Calculated properties

Compound  Space group  Case  Method  Remark  Result
C vacancy in a stack of monoclinic HfO2(001) between Ti3AlC(001) electrodes  -  electrode side of interface 1, 2.0 Å from the interface, 6 Ti neighbours, 7.5×10¹³ /cm²  DFT (r2SCAN)  one site in one model  shortest distance across the vacancy, Ti-Ti 2.65 Å
C40 TaSi$_2$  P6$_2$22  -  RPBE + Boltzmann transport  the same calculation in r2SCAN missed its lab check  phonon-limited resistivity at 673 K (along a) 106 μΩ cm; phonon-limited resistivity at 673 K (along c) 62.2 μΩ cm; phonon-limited resistivity at 673 K (averaged over directions) 85.8 μΩ cm
sapphire (Al$_2$O$_3$)  -  Si incorporated on the Al sublattice neighboring Si incorporated on the Al sublattice, charge -2, atom: Si with 3 O at 1.64 Å and 1 Si at 2.17 Å, part of the defect  HSE06 ΔSCF on r2SCAN geometries  such values missed their lab check; the frozen core may make Si's shifts 10 to 20% too large  core-level Si 2p binding-energy shift (relative to Si on Al's site at charge +1) -3.51 eV
zinc-blende Si$_{0.5}$Ge$_{0.5}$  -  Pd incorporated on the Si sublattice, ordered compound, not a random alloy, M$_{tot}$(q = -1) = 1 μB, M$_{tot}$(q = -2) = 0 μB  r2SCAN + one-dimensional multiphonon theory with HSE06 coupling  the spin is unsure; one charge would lose its carrier to a band; the carrier changes its orbital on the way; from an extrapolated curve; such values missed their lab check badly, and real capture can be far faster  direct multiphonon capture cross-section at 300 K (electron capture at charge -1) 4.1e-18 cm²
zinc-blende GaAs  F-43m  Mg migration by the interstitial mechanism, path: the lowest for long-range travel, charge +2  hybrid DFT (HSE06)  a rival form or path lies close; the same calculation in r2SCAN missed its lab check  migration volume (positive if pressure raises the barrier) 3.4 Å³; slope of the migration barrier with tensile biaxial strain in the (001) plane -18 meV/%; slope of the migration barrier with tensile strain under uniaxial stress along [110] (minimum over orientations) -25 meV/%; slope of the migration barrier with tensile strain under uniaxial stress along [110] (maximum over orientations) 8 meV/%
Cu at the Σ5 (210)[001] symmetric tilt grain boundary in fcc Ir  -  substituting for Ir 2.8 Å from the boundary plane, one solute atom per 0.83 nm²  DFT (r2SCAN)  this method missed its lab check  segregation energy from a substitutional site in bulk Ir (negative if bound) -0.11 eV
CuIrB  Fdd2  at the r2SCAN equilibrium geometry, lattice constants ordered c < a < b  DFT (PBEsol)  -  ballistic conductance per area (across the (111) plane) 0.215 ×10¹⁵ S/m²
aqueous cleavage of the Ge-N bond of Ge(OH)3-NHGeH3 (a cluster model of germanium oxynitride) by F⁻  -  3 additional explicit water molecules, 1 M etchant, associative mechanism  LC-ωPBE-D3(BJ)/SMD//B3LYP-D4  this method missed its lab check; in ωB97M-V/SMD it lies below a neighboring minimum, so is no barrier from that side  Gibbs energy of the third transition state relative to the separated reactants (H transfer, 25 °C) 49.4 kJ/mol
sinoite (Si$_2$N$_2$O)  -  Si vacancy, q = 0  DFT (r2SCAN)  the vacancy's electrons may be shared out unevenly  Bader charge of N (one atom 1.0 Å from the defect's centre) 0.02 e; Bader charge of N (one atom 1.9 Å from the defect's centre) -1.25 e; Bader charge of N (one atom 2.0 Å from the defect's centre) -1.18 e; Bader charge of Si (one atom 2.1 Å from the defect's centre) 2.34 e; Bader charge of Si (one atom 2.2 Å from the defect's centre) 2.38 e; Bader charge of O (one atom 2.5 Å from the defect's centre) -1.52 e
the reaction SiCl2* → SiCl* + Cl* on Si-terminated TiSi(210) (axes b < c < a)  -  -  optB88-vdW//rev-vdW-DF2  not checked against measurements  reaction energy (each species adsorbed separately) -0.06 eV
the gas-phase protolysis MoO2Cl2 + CH3OH → MoO2(CH3O)Cl + HCl  -  -  PW6B95-D3(BJ)//ωB97X-D3(BJ)  the same calculation in ωB97M-V missed its lab check on activation energies  activation enthalpy at 298 K (from separated reactants, singlet path) 31.1 kJ/mol
intermediate in the aqueous cleavage of the Ge-H bond of GeH(SiH3)F-H (a cluster model of SiGe) by HF  -  3 further explicit waters, etchant at 1 mol/L, associative path; at this point: adduct  ωB97M-V/SMD//B3LYP-D4  -  Ge-H Wiberg bond order (bond to the leaving group) 0.94; intrinsic atomic orbital charge on the central Ge 0.72 e; intrinsic atomic orbital charge on the leaving H -0.11 e